At the r²SCAN level, BaPu(AsO4)2 in C2/m shows an electron density of states mass of 16 m_e, an effective density of conduction states at 300 K of 1.6e+21 per cm³, a distance to the next conduction band of its spin of 0.43 eV, a distance to the conduction bottom of the other spin of 0.93 eV, a hole mass of 7.0 m_e and a hole density of states mass of 4.0 m_e.
At the r²SCAN level, Hg2CdO2(SO4) in P-1 shows an electron density of states mass of 0.51 m_e, an effective density of conduction states at 300 K of 9e+18 per cm³, a distance to the next conduction band of 1.83 eV, a hole mass of 2.1 m_e, a hole density of states mass of 2.2 m_e and an effective density of valence states at 300 K of 8.3e+19 per cm³.